MgPbC4N4S4 (space group I-4)
functional: GGA-PBEsol
orientationally averaged electronic relative permittivity ε_r,∞: 3.962
orientationally averaged refractive index in the long-wavelength limit: 1.990
extraordinary minus ordinary refractive index: -0.085

CaIn2TiO6 (space group R3), at 9 GPa
functional: GGA-PBEsol
calculated band gap E_g: 2.98 eV